First-principles data

revTPSS gives neutral v$_{S}$ (next to 3 Bi) in a sheet of BiS$_4$SbSn (28-atom supercell) a calculated highest occupied to lowest unoccupied eigenvalue gap of 0.246 eV.
DFT-HSE06 predicts that In$_{Sn}$ in S$_2$Se$_2$SnZr (P3m1) (on 1 of 4 sublattice sites) has a calculated highest occupied to lowest unoccupied eigenvalue gap of 0.000 eV.
DFT-PBEsol predicts that As$_4$In$_6$PSb (Pm) has a calculated highest occupied to lowest unoccupied eigenvalue gap of 0.075 eV.
DFT-PBEsol gives neutral v$_{Si}$ (site 2 of 2) in zinc metasilicate (ZnSiO$_3$) (Imm2) (30-atom supercell) a calculated highest occupied to lowest unoccupied eigenvalue gap of 0.000 eV.
DFT-PBE predicts that Sn$_{P}$ (site 1 of 6) in AlGaP$_2$ (Cm) (Sn doping level: 16.7%) has a calculated highest occupied to lowest unoccupied eigenvalue gap of 0.000 eV.
HSEsol gives N$_{O}$ (site 1 of 3) in tantala (Ta$_2$O$_5$) (Cmmm) (on 1 of 20 sublattice sites) a calculated highest occupied to lowest unoccupied eigenvalue gap of 2.099 eV, a total spin magnetic moment of the cell of 1 μB and a maximum local spin moment of 0.634 μB.
DFT-PBE gives Bi substituting for Ru in RuTe2 (Pa-3) (1 in 8) a calculated highest occupied to lowest unoccupied eigenvalue gap of 0.000 eV.
DFT-PBEsol gives Sb$_{As}$ in AsIn$_3$P$_2$ (I$\bar{4}$m2) (on 1 of 5 sublattice sites) a calculated highest occupied to lowest unoccupied eigenvalue gap of 0.160 eV.
HSE06@PBE gives BiSb$_3$Se$_2$Te$_4$ (Cm) a calculated highest occupied to lowest unoccupied eigenvalue gap of 0.021 eV.
DFT-PBEsol predicts that Nb$_{Hf}$ (site 1 of 2) in Hf$_2$O$_8$TiZr (Pm) (on 1 of 4 sublattice sites) has a calculated highest occupied to lowest unoccupied eigenvalue gap of 0.000 eV.
HSEsol predicts that a vanadium-on-tin substitution in HfS$_4$Sn (P$\bar{3}$m1) (on 1 of 4 sublattice sites) (remark: doubtful: the step to a band edge, which was taken from another method's bands, may not hold here) has a calculated highest occupied to lowest unoccupied eigenvalue gap of 0.000 eV.
DFT-PBEsol gives Ge$_{P}$ (site 4 of 4) in Al$_5$GaP$_4$Sb$_2$ (P1) (on 1 of 8 sublattice sites) a calculated highest occupied to lowest unoccupied eigenvalue gap of 0.000 eV.
DFT-PBEsol predicts that Ga substituting for Cd in RbYCdN2 (Pmm2) (1 in 6) has a calculated highest occupied to lowest unoccupied eigenvalue gap of 0.000 eV.
DFT-HSE06 predicts that B$_{C}$ in C$_2$Na$_2$Pd (P$\bar{3}$m1) (ε$_{biaxial}$ = -1.2%, strain plane (0001) in the ordered-cell basis, B doping level 8.33%) has a calculated highest occupied to lowest unoccupied eigenvalue gap of 0.542 eV, a total spin magnetic moment of the cell of 1 μB and a maximum local spin moment of 0.280 μB.
PBE+rVV10L predicts that Ga$_3$InSe$_2$Te$_2$ (P3m1) has a calculated highest occupied to lowest unoccupied eigenvalue gap of 0.090 eV.
DFT-PBE predicts that P substituting for Se in a sheet of MoSe2 (7.14% P) has a calculated highest occupied to lowest unoccupied eigenvalue gap of 0.097 eV.